Calculated properties

Cu2Zn (P-3m1)
functional: rev-vdW-DF2
density: 8.54 g cm⁻³
energy relative to competing phases: 46 meV per atom
total DOS at the Fermi energy: 0.27 per eV per atom

Zr2Cd (I4/mmm)
functional: r2SCAN meta-GGA
density: 7.34 g cm⁻³
energy relative to competing phases: -5 meV per atom
cohesive energy: 4.27 eV/atom
total DOS at the Fermi energy: 0.89 per eV per atom

AgGaTeSe (Cc)
functional: r2SCAN meta-GGA
density: 5.76 g cm⁻³
energy relative to competing phases: 11 meV per atom
cohesive energy: 3.06 eV/atom

HfB12 (Fm-3m)
functional: r2SCAN meta-GGA
density: 5.11 g cm⁻³
energy relative to competing phases: 52 meV per atom
cohesive energy: 6.40 eV/atom
total DOS at the Fermi energy: 0.10 per eV per atom

MgCd3Te4 (I-42m)
functional: r2SCAN meta-GGA
density: 5.19 g cm⁻³
energy relative to competing phases: 2 meV per atom
cohesive energy: 2.44 eV/atom

Cu6Zn2Ge (P-1)
functional: DFT (PBEsol)
density: 8.86 g cm⁻³
energy relative to competing phases: 21 meV per atom
total DOS at the Fermi energy: 0.27 per eV per atom

TbAgSn (P63mc)
functional: r2SCAN meta-GGA
density: 8.96 g cm⁻³
energy relative to competing phases: -85 meV per atom
total DOS at the Fermi energy: 0.12 per eV per atom

CsNbN2 (Fd-3m)
functional: r2SCAN meta-GGA
density: 4.79 g cm⁻³
energy relative to competing phases: 9 meV per atom
cohesive energy: 5.18 eV/atom

Sr3Al2P4 (C2/c)
functional: r2SCAN meta-GGA
density: 3.26 g cm⁻³
energy relative to competing phases: -48 meV per atom
cohesive energy: 4.09 eV/atom

YAlCO (P63mc)
functional: rev-vdW-DF2
density: 4.46 g cm⁻³
energy relative to competing phases: 25 meV per atom

TiCr2AlC2 (P63/mmc)
functional: r2SCAN meta-GGA
density: 5.04 g cm⁻³
energy relative to competing phases: -8 meV per atom
cohesive energy: 5.51 eV/atom
total DOS at the Fermi energy: 0.37 per eV per atom
expt.: density = 5.04 g/cm³ (ceramic)

Cu7Zn9 (Pm-3m)
functional: r2SCAN meta-GGA
density: 8.51 g cm⁻³
energy relative to competing phases: 25 meV per atom
cohesive energy: 2.63 eV/atom
total DOS at the Fermi energy: 0.21 per eV per atom

Ge2TeS (R-3m)
functional: r2SCAN meta-GGA
density: 5.50 g cm⁻³
energy relative to competing phases: 154 meV per atom
cohesive energy: 3.28 eV/atom

Pr2ThS5 (Pnma)
functional: r2SCAN meta-GGA
density: 5.83 g cm⁻³
energy relative to competing phases: -23 meV per atom

Y2Bi (I4/mmm)
functional: r2SCAN+rVV10
density: 7.30 g cm⁻³
energy relative to competing phases: 28 meV per atom
cohesive energy: 4.51 eV/atom
total DOS at the Fermi energy: 0.79 per eV per atom

LiNbO3-type MgSnO3
functional: r2SCAN meta-GGA
density: 5.71 g cm⁻³
energy relative to competing phases: 5 meV per atom
cohesive energy: 4.99 eV/atom

Cu2CdGeTe3S (Cm)
functional: r2SCAN meta-GGA
density: 5.76 g cm⁻³
energy relative to competing phases: 35 meV per atom
cohesive energy: 3.09 eV/atom

Dy4SnTe3 (I4/mmm)
functional: r2SCAN+rVV10
density: 8.28 g cm⁻³
energy relative to competing phases: -2 meV per atom
total DOS at the Fermi energy: 0.37 per eV per atom

Ag2Ga2SeS3 (C2)
functional: r2SCAN meta-GGA
density: 4.93 g cm⁻³
energy relative to competing phases: 3 meV per atom
cohesive energy: 3.45 eV/atom

SrIn2O4 (P21/c)
functional: r2SCAN meta-GGA
density: 6.02 g cm⁻³
energy relative to competing phases: 134 meV per atom
cohesive energy: 4.67 eV/atom

LaN2 (C2/c)
functional: HSE06 hybrid DFT
density: 6.36 g cm⁻³
energy relative to competing phases: 108 meV per atom

La4CO3 (Cmmm)
functional: r2SCAN+rVV10
density: 7.15 g cm⁻³
energy relative to competing phases: 7 meV per atom
cohesive energy: 6.60 eV/atom
total DOS at the Fermi energy: 0.32 per eV per atom

Hf4CuSi3 (Pmm2)
functional: r2SCAN meta-GGA
density: 10.51 g cm⁻³
energy relative to competing phases: 45 meV per atom
cohesive energy: 6.14 eV/atom
total DOS at the Fermi energy: 0.48 per eV per atom

shandite Rh3Sn2S2 (R-3m)
functional: DFT-LDA
density: 8.55 g cm⁻³
energy relative to competing phases: 11 meV per atom
total DOS at the Fermi energy: 0.66 per eV per atom
expt.: density = 8.243 g/cm³ (trigonal, X-ray density)

CuSbAs2 (Pmn21)
functional: r2SCAN meta-GGA
density: 5.76 g cm⁻³
energy relative to competing phases: 9 meV per atom
cohesive energy: 3.04 eV/atom
total DOS at the Fermi energy: 0.08 per eV per atom

Sm2Te3 (Pnma)
functional: r2SCAN meta-GGA
density: 7.10 g cm⁻³
energy relative to competing phases: -59 meV per atom
expt.: density = 7.31 g/cm³ (orthorhombic)

Ag2CdGeS4 (Pna21)
functional: r2SCAN meta-GGA
density: 4.76 g cm⁻³
energy relative to competing phases: -14 meV per atom
cohesive energy: 3.26 eV/atom
expt.: density = 4.827 g/cm³ (orthorhombic, Pna2_1, X-ray density)

La2NiRhO6 (P21/c)
functional: r2SCAN meta-GGA
density: 7.29 g cm⁻³
energy relative to competing phases: 4 meV per atom
cohesive energy: 5.94 eV/atom

ReTe2 (P-1)
functional: r2SCAN+rVV10
density: 9.40 g cm⁻³
energy relative to competing phases: 60 meV per atom
cohesive energy: 4.44 eV/atom
expt.: ReTe2 (orthorhombic, Pbca): density = 9.712 g/cm³ (calculated from lattice constants)

CrB-type ScSi (Cmcm)
functional: DFT (PBEsol)
density: 3.44 g cm⁻³
energy relative to competing phases: -77 meV per atom
total DOS at the Fermi energy: 0.52 per eV per atom
expt.: density = 3.36 g/cm³ (CrB type)

Li2UCl6 (P-31m)
functional: r2SCAN meta-GGA
density: 3.63 g cm⁻³
energy relative to competing phases: 10 meV per atom
cohesive energy: 3.94 eV/atom

Mn5Cr4O12 (P-1)
functional: r2SCAN+U
density: 4.90 g cm⁻³
energy relative to competing phases: 13 meV per atom